Relaxed structures from a DFT study of a Ga vacancy near the interface of Al2O3 on Ga-terminated GaAs(001)

They can include metastable forms and reference structures, such as a clean host or a free molecule. Learned potentials proposed many of the starting structures, and made any amorphous part.

A periodic cell (Al112As96Ga111H4O190, charge +2, net moment 1 μB), relaxed in HSE06:
513
Lattice="11.3358 11.3358 0 -11.3358 11.3358 0 -0.0466 0.1965 31.2178" pbc="T T T"
Ga 8.654 8.69 0.148
O 1.768 4.127 0.214
Ga -2.683 8.687 0.161
Ga -8.775 8.823 0.236
Ga 2.572 8.815 0.216
O 1.734 15.425 0.226
Ga 0.122 11.241 0.311
Ga -11.216 11.251 0.313
Ga -3.184 14.083 0.258
Ga 8.157 14.08 0.267
Ga -5.554 16.838 0.318
Ga 5.784 16.832 0.339
Ga -6.088 11.809 0.49
Ga 5.255 11.806 0.474
Ga 2.852 2.916 0.964
Ga 2.852 14.233 0.952
As -1.534 4.293 1.389
As -1.536 15.629 1.383
As 1.251 7.153 1.469
As -4.29 7.263 1.493
As 7.051 7.264 1.48
As 1.239 18.488 1.47
As -1.456 10.046 1.741
As 9.875 10.049 1.732
As -7.259 10.062 1.712
As 4.088 10.055 1.694
As 1.323 1.345 1.903
As 1.327 12.669 1.903
As -4.386 12.797 1.874
As 6.945 12.794 1.873
As 4.359 4.441 1.96
As 4.347 15.765 1.958
Ga -2.896 5.735 2.921
Ga -2.895 17.071 2.912
Ga -0.14 2.96 2.992
Ga 2.674 5.839 3.03
Ga -5.758 8.601 3.002
Ga 5.591 8.601 2.993
Ga -0.133 14.298 2.982
Ga 2.667 17.173 3.027
Ga -0.065 19.862 3.049
Ga -0.055 8.525 3.052
Ga -2.906 11.372 3.19
Ga 8.426 11.369 3.186
Ga 2.768 11.344 3.288
Ga -8.578 11.354 3.297
Ga -5.653 14.294 3.33
Ga 5.677 14.29 3.33
As 1.305 4.344 4.445
As -1.505 7.116 4.445
As 1.302 15.685 4.447
As -1.513 18.455 4.443
As -1.519 1.55 4.503
As 4.14 7.225 4.456
As -4.361 9.948 4.524
As 6.974 9.952 4.527
As -1.511 12.895 4.5
As 4.125 18.555 4.463
As -4.228 4.423 4.57
As 1.305 9.92 4.578
As -7.155 12.841 4.615
As 4.18 12.836 4.615
As -4.221 15.765 4.566
As 1.291 21.255 4.577
Ga 2.704 2.938 5.931
Ga -0.092 5.736 5.901
Ga 5.562 5.793 5.883
Ga -2.919 8.525 5.902
Ga 8.411 8.525 5.905
Ga -0.1 11.431 5.902
Ga 11.222 11.419 5.91
Ga 2.71 14.281 5.928
Ga -0.098 17.079 5.902
Ga 5.557 17.129 5.891
Ga -2.893 2.935 5.972
Ga 2.761 8.57 5.972
Ga -5.741 11.392 5.972
Ga 5.6 11.4 5.981
Ga -2.886 14.281 5.969
Ga 2.733 19.896 5.978
As 1.304 1.484 7.347
As 4.16 4.355 7.314
As 1.324 7.145 7.348
As -1.512 9.992 7.306
As 9.807 9.984 7.325
As -4.319 12.839 7.348
As 1.309 12.841 7.347
As 4.152 15.698 7.327
As -1.482 4.334 7.372
As -4.353 7.156 7.356
As 6.97 7.163 7.358
As -7.184 9.983 7.369
As 4.161 9.999 7.384
As 7.008 12.848 7.372
As -1.484 15.685 7.381
As 1.284 18.491 7.379
Ga -0.093 8.592 8.742
Ga -2.9 11.411 8.741
Ga -5.783 14.237 8.728
Ga -0.107 2.891 8.773
Ga -2.929 5.731 8.769
Ga 2.755 5.75 8.753
Ga -5.767 8.575 8.771
Ga 5.563 8.573 8.79
Ga -8.62 11.386 8.765
Ga 2.738 11.431 8.769
Ga 8.422 11.404 8.759
Ga -0.099 14.246 8.78
Ga 5.566 14.274 8.76
Ga -2.947 17.078 8.769
Ga 2.731 17.089 8.763
Ga -0.145 19.925 8.805
As 1.336 4.313 10.135
As -4.323 10.003 10.139
As -1.506 7.168 10.166
As 4.132 7.175 10.212
As 1.314 10.01 10.186
As 6.973 10.024 10.18
As -7.178 12.797 10.151
As -1.505 12.815 10.205
As 9.82 12.8 10.21
As 4.15 12.853 10.183
As -4.343 15.619 10.168
As 1.294 15.689 10.172
As 6.995 15.663 10.216
As 4.138 18.506 10.192
As 1.305 21.32 10.233
As -1.62 18.526 10.251
Ga 2.679 2.835 11.519
Ga -0.05 5.748 11.538
Ga 5.553 5.686 11.539
Ga -2.942 8.583 11.561
Ga 2.727 8.634 11.64
Ga -5.736 11.389 11.557
Ga -0.071 11.427 11.633
Ga 5.581 11.431 11.6
Ga -2.959 14.192 11.62
Ga 8.394 14.203 11.629
Ga 2.708 14.274 11.556
Ga -0.13 17.107 11.58
Ga 5.578 17.12 11.603
Ga 8.285 8.642 11.69
Ga 11.226 11.407 11.659
Ga 2.722 19.885 11.655
As 4.112 4.243 12.875
As -1.426 4.301 12.937
As 4.105 15.697 12.949
As 1.336 7.128 13.036
As -4.368 7.243 13.026
As -7.102 9.968 12.992
As -1.508 9.955 12.999
As 4.235 9.978 13.049
As 1.347 12.884 13.037
As -1.547 15.677 12.984
As 1.335 1.501 13.061
As 6.795 7.119 13.127
As 9.812 9.958 13.094
As -4.36 12.754 13.066
As 6.952 12.815 13.099
As 1.264 18.456 13.068
Ga -2.866 5.748 14.217
Ga -5.919 14.175 14.335
Ga 2.915 5.738 14.355
Ga -0.144 8.514 14.423
Ga -8.496 11.392 14.364
Ga 2.915 11.53 14.377
Ga -0.089 14.339 14.421
Ga 5.454 14.31 14.392
Ga 2.733 17.041 14.45
Ga -2.942 17.102 14.393
Ga 0.021 3.053 14.478
As 4.75 7.628 14.509
Ga -2.945 11.263 14.464
Ga 8.437 11.403 14.479
Ga -0.093 19.896 14.537
Ga -5.812 8.582 14.573
As -4.372 4.459 15.565
As 1.408 10.051 15.597
As -4.433 15.63 15.606
As -1.506 12.812 15.731
As -1.432 1.56 15.831
As -1.524 7.003 15.843
As -9.79 9.93 15.783
As -7.201 12.819 15.886
As -1.587 18.42 15.942
As 3.987 18.519 15.895
As 1.539 4.392 16.007
As 4.086 13.008 15.99
As 1.307 15.666 15.964
As -4.272 9.912 16.076
As 7.253 10.151 16.307
Ga 5.446 8.448 16.716
H -5.189 16.402 16.653
Ga -3.097 14.159 16.907
Ga 8.24 14.314 16.906
Ga -11.073 11.561 16.982
Ga 0.141 11.581 16.97
Ga 5.595 17.139 17.059
Ga -5.511 11.69 17.246
Ga 5.878 11.9 17.218
Ga 0.193 6.004 17.324
Ga -3.181 7.995 17.337
Ga 0.141 17.335 17.369
Ga -8.697 13.965 17.525
Ga -3.044 19.595 17.544
Ga 2.195 9.035 17.604
Ga 2.344 14.09 17.605
Ga 2.677 19.906 17.673
O 0.797 7.78 17.921
O 4.025 8.772 17.914
O -4.309 13.05 17.899
O 6.974 13.265 17.925
O 0.933 19.017 17.934
O -4.692 7.123 17.975
H 5.019 16.045 18.046
O 6.524 7.703 18.102
O -9.94 12.583 18.158
O 1.234 12.592 18.176
O -0.203 10.433 18.421
O -2.582 14.988 18.441
O -2.619 3.783 18.473
O -0.113 21.782 18.457
O -7.003 8.398 18.645
O 3.524 3.684 18.693
O -6.54 11.254 18.724
O 4.856 11.268 18.662
Al -0.378 8.742 18.841
O -2.002 8.025 18.885
Al -0.115 20.082 18.884
O -0.075 5.161 18.962
O 2.826 15.211 19.015
O -0.061 16.41 18.954
O -1.806 19.396 18.966
O -8.989 9.967 19.215
O 2.26 10.08 19.222
Al 4.019 9.839 19.493
Al -10.139 11.319 19.525
Al -3.749 13.704 19.498
Al 7.572 13.836 19.526
Al -5.536 7.614 19.557
Al 1.031 11.371 19.581
Al -1.31 3.927 19.687
Al -1.269 15.176 19.678
Al -7.29 9.739 19.804
Al 5.965 7.635 19.864
Al 5.294 12.106 20.115
O -4.862 15.063 20.064
O 6.396 15.13 20.127
Al -6.794 15.274 20.086
Al 4.399 15.385 20.078
O 5.02 5.929 20.218
Al -6.106 12.11 20.161
Al 1.403 16.079 20.152
O 4.918 17.377 20.215
O -2.147 2.341 20.283
O 0.4 3.242 20.346
Al 1.237 4.882 20.278
O 1.85 6.668 20.31
O -4.391 12.073 20.34
O 6.996 12.127 20.32
O -2.165 13.605 20.292
O 1.894 17.919 20.316
O -4.025 6.919 20.436
O -5.259 9.315 20.444
O 0.363 14.486 20.36
O -3.855 18.192 20.419
O 6.307 9.376 20.462
Al -2.5 7.703 20.618
O 4.225 8.3 20.604
O -0.067 8.642 20.595
O 4.385 13.522 20.659
Al -2.355 19.063 20.661
O 0.081 19.961 20.656
Al -4.115 5.216 20.843
O -0.445 11.292 20.788
O 10.955 11.331 20.797
O -6.89 13.549 20.844
Al -4.01 16.466 20.812
O -2.293 4.942 20.886
Al 3.505 6.601 20.906
O -2.223 16.182 20.889
O -9.422 12.247 20.961
O 1.854 12.234 21.003
O 2.993 4.624 21.133
O -2.614 9.38 21.133
O 4.297 10.929 21.079
Al 3.482 18.012 21.06
O -7.468 8.421 21.168
O 8.85 9.393 21.219
Al -4.011 10.499 21.229
Al 7.467 10.562 21.24
O -7.05 10.989 21.209
O 3.113 15.967 21.287
Al 0.527 7.151 21.439
Al -1.586 12.476 21.393
Al 9.78 12.505 21.35
Al 0.604 18.39 21.464
Al 0.933 2.207 21.633
Al -0.971 9.833 21.634
Al -0.811 21.179 21.636
O 0.265 5.367 21.71
Al 0.92 13.565 21.707
O 0.37 16.591 21.703
Al 3.412 12.486 21.76
Al -7.928 12.498 21.866
O -1.469 7.17 22.072
Al 5.099 9.357 22.065
O -1.364 18.437 22.056
Al -6.313 9.268 22.273
O -2.741 11.568 22.254
O 8.614 11.652 22.251
Al -1.394 5.298 22.442
Al -1.287 16.56 22.42
O -4.534 16.529 22.508
O -0.535 1.92 22.598
O -4.555 5.228 22.561
O -0.549 13.19 22.643
O 3.583 6.663 22.736
O 2.202 2.709 22.791
O 6.501 10.383 22.826
O 2.187 14.081 22.84
Al 2.963 4.418 22.938
O 6.066 7.912 22.906
O -4.857 10.33 22.865
O 3.558 17.878 22.927
O 1.038 7.714 23.02
Al 3.001 15.815 23.049
O -5.286 7.878 23.063
O 1.073 19.004 23.068
Al 5.402 6.22 23.226
O -2.32 3.873 23.335
O 3.692 9.403 23.331
O -0.58 9.706 23.345
O -4.642 13.438 23.282
O 6.688 13.456 23.271
O -2.292 15.175 23.343
Al -5.934 6.189 23.355
O 4.043 12.152 23.37
O -0.522 21.055 23.361
O -7.329 12.143 23.483
Al -4.079 15.123 23.515
Al 7.223 15.139 23.539
O -6.724 15.774 23.5
O -7.614 9.386 23.625
O 4.657 15.717 23.622
Al 2.654 7.937 23.735
Al -3.653 11.681 23.783
Al 7.688 11.719 23.775
Al 2.67 19.229 23.829
Al -0.692 7.638 23.861
Al -0.657 18.939 23.872
Al -1.477 2.477 24
O -0.716 5.846 24.049
Al 7.133 8.903 24.029
Al -1.473 13.783 24.038
Al -4.193 8.869 24.119
O -0.683 17.143 24.052
O 1.535 12 24.249
Al 3.119 10.876 24.347
O -9.83 12.034 24.284
Al -5.982 12.922 24.286
Al 5.342 12.94 24.261
O 2.059 4.436 24.492
O 8.261 10.197 24.546
Al 0.427 10.648 24.484
Al -8.237 10.881 24.494
Al 0.409 22.014 24.53
Al 1.551 2.573 24.612
O -3.072 10.187 24.589
Al 1.562 13.909 24.623
O 2.056 15.772 24.577
O -2.532 7.818 24.708
O -2.524 19.154 24.658
O 1.845 9.646 24.931
O -2.554 12.72 24.861
O 8.787 12.751 24.851
O -0.16 3.104 24.951
O 5.292 6.324 24.974
O -0.154 14.413 24.977
O -6.04 6.286 25.1
O -9.548 9.715 25.086
O -4.551 15.555 25.138
O -4.893 11.832 25.232
O 6.447 11.85 25.211
O 6.808 15.541 25.185
Al -6.353 15.82 25.302
Al -0.475 4.813 25.415
O 2.365 7.175 25.402
O -6.697 14.01 25.439
Al 5.002 15.782 25.42
Al -0.465 16.126 25.429
Al -1.823 9.395 25.523
O 4.64 13.966 25.476
O 2.335 18.517 25.502
Al -1.847 20.724 25.498
O -0.27 8.204 25.567
O -5.213 8.958 25.645
O 6.094 8.965 25.551
O -0.296 19.517 25.592
O -0.675 10.778 25.839
O 4.015 11.367 25.843
O -0.736 22.125 25.842
Al 2.261 5.457 25.963
O -7.319 11.416 25.952
Al 2.249 16.791 26.042
Al 1.389 8.454 26.189
O -1.946 5.132 26.35
Al 5.843 7.337 26.273
O -1.957 16.456 26.334
Al 1.347 19.799 26.267
O 2.033 2.321 26.372
Al -5.486 7.335 26.361
Al -5.673 10.526 26.4
Al 5.669 10.527 26.351
Al -3.528 12.482 26.44
Al 7.806 12.495 26.431
O 2.025 13.602 26.371
Al -2.383 7.108 26.524
Al -2.385 18.435 26.491
O 3.787 4.889 26.576
Al 3.696 13.016 26.565
Al -7.619 13.097 26.591
Al -3.736 4.572 26.739
O 0.655 5.245 26.699
Al -3.756 15.905 26.7
O 3.762 16.192 26.657
O 0.628 16.562 26.749
O -3.998 6.509 26.828
O -4.015 17.84 26.751
O -3.416 14.121 27.033
O -2.439 8.918 27.107
O 7.922 14.12 27.054
O -2.472 20.24 27.081
O 4.625 7.242 27.539
O -6.721 7.24 27.602
Al -0.785 11.087 27.572
Al 10.537 11.093 27.57
O -4.644 11.494 27.626
O 6.699 11.48 27.599
O 2.1 9.023 27.712
Al 0.861 2.308 27.772
O 4.831 9.841 27.811
O -2.25 12.022 27.798
O 9.08 12.032 27.812
Al 0.859 13.632 27.774
O -5.278 15.869 27.796
O 6.045 15.865 27.807
O 2.093 20.348 27.788
O -6.505 9.843 27.861
O -0.664 3.174 27.987
O -1.388 6.919 27.998
O -10.638 11.899 28.021
O 0.708 11.891 28.037
O -0.665 14.494 27.99
O -1.415 18.248 27.988
Al -0.958 5.174 28.112
Al -0.96 16.508 28.109
Al 4.522 5.546 28.223
O -6.981 13.03 28.207
O 4.347 12.976 28.175
Al 4.5 16.879 28.271
Al -2.321 2.655 28.438
Al -7.584 8.541 28.418
Al 3.751 8.536 28.359
Al -2.327 13.994 28.428
O -0.316 9.698 28.523
O -0.33 21.033 28.505
O -2.721 4.518 28.75
Al -1.666 8.55 28.778
Al -6.513 11.325 28.774
Al 4.832 11.296 28.763
O -2.713 15.848 28.754
Al -1.687 19.883 28.756
Al 1.434 10.343 28.916
Al -9.911 10.361 28.921
O 3.021 5.391 29.028
O 1.863 2.849 29.108
O 1.875 14.18 29.099
O 3 16.749 29.086
Al -3.648 11.455 29.233
Al 7.694 11.455 29.214
Al -4.4 4.855 29.301
O -8.315 11.309 29.28
O 3.031 11.279 29.279
Al -4.392 16.195 29.29
Al 3.139 13.044 29.502
Al -8.199 13.068 29.522
O 0.096 5.348 29.574
O 0.083 16.68 29.58
O -5.676 6.015 29.744
O 5.669 6.029 29.721
O -2.914 9.843 29.72
O 8.419 9.839 29.702
Al 1.723 4.597 29.757
Al 1.704 15.92 29.773
O -3.052 13.184 29.874
O 8.286 13.186 29.883
O 3.494 8.486 30.031
O -7.802 8.492 30.093
O 6.008 11.445 30.07
O -5.336 11.457 30.087
H -0.578 0.954 30.393
H -0.582 12.283 30.398
O -1.558 7.719 30.472
O -1.564 19.057 30.458
O 1.181 10.145 30.699
O 1.175 21.487 30.7
O -4.441 15.565 30.921
O 6.903 15.564 30.933
O -7.408 13.311 31.05
O 3.934 13.303 31.027
Ga -0.476 6.253 31.138
Ga -0.49 17.594 31.133
